First-principles data

Task: estimate the vdW-DF-cx result for the neutral Se self-interstitial in ZrTaSnSe6 (space group No. 156) (relative to the pure elements, supercell of 36 atoms) (remark: doubtful: it includes the strain energy of another functional's geometry).
Answer: defect formation enthalpy ΔHf 2.27 eV

Task: estimate the PET-OMat-S (machine-learned potential) result for a neutral vacant Al site (site 1 of 2) in defect chalcopyrite ZnAl2Se4 (relative to the pure elements, supercell of 35 atoms).
Answer: defect formation enthalpy ΔHf 3.89 eV

Q: What does DFT-PBE give for a neutral vacant Ga site (site 2 of 2) in YGa4AlN6 (space group No. 8) (relative to the pure elements, supercell of 36 atoms)?
A: The defect formation enthalpy ΔHf is 7.07 eV.

Q: What does DFT-PBEsol give for a neutral vacant Ge site in antifluorite Mg2Ge (magnesium-rich, 24 atoms/cell)?
A: The defect formation enthalpy ΔHf is 1.50 eV.

Q: What does DFT-PBE give for neutral H at an interstitial site in Hf3Ge3N8 (space group No. 146) (relative to the pure elements, supercell of 28 atoms) (remark: doubtful: it includes the strain energy of another functional's geometry)?
A: The defect formation enthalpy ΔHf is 0.81 eV.

Task: estimate the DFT-PBEsol result for a neutral vacant Mg site in MgSb2O6 (space group No. 136) (relative to the pure elements, supercell of 36 atoms).
Answer: defect formation enthalpy ΔHf 9.94 eV

Q: What does DFT (r2SCAN) give for neutral antisite Co on the Mg sublattice (next to 4 Co and 8 Ni) in Mg2Co3Ni3C2 (space group No. 115) (relative to the pure elements, supercell of 40 atoms) (remark: doubtful: it includes the strain energy of another functional's geometry)?
A: The defect formation enthalpy ΔHf is 0.30 eV.

Task: estimate the DFT-PBEsol result for a neutral vacant Ga site in a sheet of InGaSSe (relative to the pure elements, supercell of 36 atoms).
Answer: defect formation enthalpy ΔHf 2.43 eV

Task: estimate the DFT (r2SCAN) result for neutral C at an interstitial site in AuCrS2 (space group No. 166) (relative to the pure elements, supercell of 32 atoms) (remark: doubtful: it includes the strain energy of another functional's geometry).
Answer: defect formation enthalpy ΔHf 4.63 eV

Q: What does DFT-PBEsol give for a neutral O interstitial in MgGeN2 (space group P3m1) (under +2% of biaxial strain in the (0001) plane (on the ordered crystal's own axes), 36-atom cell, from the pure elements)?
A: The defect formation enthalpy ΔHf is -0.48 eV.

Q: What does PET-OMAD-S (machine-learned potential) give for a neutral vacant Ge site in Si3GeSn2 (space group No. 156) (relative to the pure elements, supercell of 24 atoms)?
A: The defect formation enthalpy ΔHf is 2.31 eV.

Task: estimate the PBE+D3 result for a neutral vacant S site (site 3 of 3) in As2S3 (space group No. 12) (arsenic-rich, 30 atoms/cell) (remark: doubtful: it includes the strain energy of another functional's geometry).
Answer: defect formation enthalpy ΔHf 0.92 eV

Q: What does DFT-PBEsol give for a neutral vacant Zr site in tetragonal ZrOS (relative to the pure elements, supercell of 24 atoms) (remark: doubtful: it includes the strain energy of another functional's geometry)?
A: The defect formation enthalpy ΔHf is 10.54 eV.

Task: estimate the DFT-PBE result for a neutral vacant P site (site 4 of 6) in beta-RuP4 (space group No. 2) (phosphorus-rich, 30 atoms/cell).
Answer: defect formation enthalpy ΔHf 3.17 eV

Task: estimate the DFT-PBE result for the neutral O self-interstitial in ordered Mg0.5Zn0.5O (space group No. 115) (relative to the pure elements, supercell of 32 atoms).
Answer: defect formation enthalpy ΔHf 1.39 eV

Task: estimate the PET-MAD-S 1.6 (machine-learned potential) result for a neutral C vacancy (site 2 of 3) in Hf2Zr2C3 (space group R3m) (28-atom cell, from the pure elements).
Answer: defect formation enthalpy ΔHf 2.17 eV